crystal & space group & system & theory & shortest C–S separation, defect charge -2 [angstrom] & off-center displacement of C (charge state -2) [angstrom] \\
\hline
Zn4SeS3 & P-43m & C on Zn's site, an ordered alloy & r2SCAN & 1.64 & 2.73 \\